Formula  System  Theory  Remark  Result
Ga<sub>2</sub>O<sub>3</sub> (amorphous)  Ga atom (bonded to 5 O; to 4 O without the defect; 2.79 Å from the defect) at an O vacancy holding one H (charge +1; as H on metal; the missing O was bonded to 3 Ga; nearest metals Ga at 1.6 Å, Ga at 2.8 Å, Ga at 3.0 Å, Ga at 3.1 Å and Ga at 3.3 Å)  r2SCAN  such values missed their lab check; a learned potential made the glass  ⁷¹Ga NMR quadrupolar coupling parameter C_Q 22.2 MHz; quadrupolar asymmetry 0.59
amorphous InGaZnO4 (cooled at 270 K/ps)  Ga atom (bonded to 4 O; 2.97 Å from the defect) at interstitial H (charge -1; as a hydroxyl; nearest metals Zn at 2.3 Å, Zn at 2.4 Å, In at 3.0 Å, Ga at 3.0 Å and In at 3.0 Å)  r2SCAN  such values missed their lab check; a learned potential made the glass; metals trap two of the electrons, and in HSE06 such forms are almost never as stable as charge +1  ⁷¹Ga NMR quadrupolar coupling parameter C_Q 15.6 MHz; quadrupolar asymmetry 0.69
amorphous In-Ga-Zn-O (In:Ga:Zn = 1:4:1)  Ga atom (bonded to 5 O at 1.88 to 2.09 Å), undefected host, quenched structure no. 7  HSE06 on r2SCAN geometries  such values missed their lab check; a learned potential made the glass  ⁷¹Ga NMR quadrupolar coupling parameter C_Q -24.5 MHz
amorphous indium-gallium oxide (1:5 In:Ga)  Ga atom (bonded to 4 O at 1.82 to 1.91 Å), undefected host, quenched structure no. 6  r2SCAN  such values missed their lab check; a learned potential made the glass  ⁷¹Ga NMR quadrupolar coupling parameter C_Q -10.0 MHz; quadrupolar asymmetry 0.84
amorphous gallium-zinc oxide (1:1 Ga:Zn)  Ga atom (bonded to 4 O at 1.80 to 1.89 Å), undefected host, quenched structure no. 4  r2SCAN  such values missed their lab check; a learned potential made the glass  ⁷¹Ga NMR quadrupolar coupling parameter C_Q 18.8 MHz; quadrupolar asymmetry 0.47
amorphous indium-gallium oxide (1:2 In:Ga)  Ga atom (neighbours O at 1.85, 1.85 and 1.89 Å; H at 1.55 Å; nearest metal Ga at 3.00 Å; 1.55 Å from the defect) at interstitial H (charge -1; as H on metal; nearest metals Ga at 1.5 Å, In at 2.7 Å, Ga at 2.8 Å, Ga at 3.5 Å and Ga at 3.6 Å)  HSE06 on r2SCAN geometries  such values missed their lab check; a learned potential made the glass; usually not the lowest form at this charge; includes a lasting rearrangement of the glass; the sign means little, as η is near 1  ⁷¹Ga NMR quadrupolar coupling parameter C_Q -24.8 MHz; quadrupolar asymmetry 0.96
amorphous Ga-Zn oxide (Ga:Zn = 5:1)  Ga atom (bonded to 5 O at 1.87 to 1.97 Å), defect-free, quenched sample 6  HSE06 on r2SCAN geometries  such values missed their lab check; a learned potential made the glass  ⁷¹Ga NMR quadrupolar coupling parameter C_Q 12.7 MHz
amorphous Ga-Zn oxide (Ga:Zn = 2:1)  Ga atom (bonded to 4 O; 3.34 Å from the defect) at an O vacancy with one H 2.6 Å away (charge -1; as H on metal; the missing O was bonded to 3 Ga; the metals nearest to the vacant site are Ga at 1.4 Å, Ga at 1.6 Å, Ga at 2.2 Å, Ga at 3.4 Å and Zn at 3.4 Å)  HSE06 on r2SCAN geometries  such values missed their lab check; a learned potential made the glass; metals trap two of the electrons  ⁷¹Ga NMR quadrupolar coupling parameter C_Q -25.1 MHz
amorphous In-Ga-Zn oxide (In:Ga:Zn = 2:1:1)  Ga atom (neighbours O at 1.82, 1.88, 1.91 and 1.94 Å; nearest metal Zn at 2.89 Å; 2.55 Å from the defect) at interstitial H (charge +1; as a hydroxyl; nearest metals In at 2.5 Å, In at 2.5 Å, Ga at 2.5 Å, Ga at 2.5 Å and In at 2.9 Å)  HSE06 on r2SCAN geometries  such values missed their lab check; a learned potential made the glass  ⁷¹Ga NMR quadrupolar coupling parameter C_Q -22.9 MHz; quadrupolar asymmetry 0.28
amorphous In-Ga-Zn-O (In:Ga:Zn = 2:3:1)  Ga atom (bonded to 4 O; 3.52 Å from the defect) at an O vacancy holding two H (charge 0; as two H on metals; the missing O was bonded to 2 In and 1 Ga; nearest metals Ga at 1.8 Å, In at 2.1 Å, In at 2.5 Å, Ga at 3.0 Å and Zn at 3.0 Å)  r2SCAN  such values missed their lab check; a learned potential made the glass  ⁷¹Ga NMR quadrupolar coupling parameter C_Q 11.4 MHz; quadrupolar asymmetry 0.62
amorphous indium-gallium oxide (1:1 In:Ga)  Ga atom (bonded to 4 O; 3.47 Å from the defect) at an O vacancy (charge 0; the missing O was bonded to 1 In and 2 Ga; nearest metals In at 1.3 Å, Ga at 1.6 Å, In at 3.5 Å, Ga at 3.5 Å and Ga at 3.5 Å)  HSE06 on r2SCAN geometries  such values missed their lab check; a learned potential made the glass; includes a lasting rearrangement of the glass; the sign means little, as η is near 1  ⁷¹Ga NMR quadrupolar coupling parameter C_Q -10.2 MHz
amorphous In-Ga-Zn oxide (In:Ga:Zn = 1:1:2)  Ga atom (bonded to 4 O; 3.80 Å from the defect) at an O vacancy (charge 0; the missing O was bonded to 2 Ga and 1 Zn; nearest metals Ga at 1.5 Å, Ga at 1.7 Å, Zn at 2.0 Å, Zn at 3.5 Å and Ga at 3.6 Å)  LAK on r2SCAN geometries  such values missed their lab check; a learned potential made the glass  ⁷¹Ga NMR quadrupolar coupling parameter C_Q -9.5 MHz
amorphous indium-gallium oxide (2:1 In:Ga)  Ga atom (bonded to 5 O; 3.23 Å from the defect) at interstitial H (charge -1; as a hydroxyl; nearest metals In at 2.4 Å, Ga at 2.4 Å, In at 2.6 Å, In at 2.6 Å and In at 3.1 Å)  HSE06 on r2SCAN geometries  such values missed their lab check; a learned potential made the glass; metals trap two of the electrons, and in HSE06 such forms are almost never as stable as charge +1; includes a lasting rearrangement of the glass  ⁷¹Ga NMR quadrupolar coupling parameter C_Q 7.0 MHz
amorphous In-Ga-Zn-O (In:Ga:Zn = 1:3:2)  Ga atom (bonded to 4 O; 3.64 Å from the defect) at interstitial H (charge -1; as a hydroxyl; nearest metals Ga at 2.5 Å, Zn at 2.5 Å, Zn at 2.6 Å, Ga at 2.7 Å and In at 2.9 Å)  HSE06 on r2SCAN geometries  such values missed their lab check; a learned potential made the glass; metals trap two of the electrons, and in HSE06 such forms are almost never as stable as charge +1; includes a lasting rearrangement of the glass; the sign means little, as η is near 1  ⁷¹Ga NMR quadrupolar coupling parameter C_Q -20.3 MHz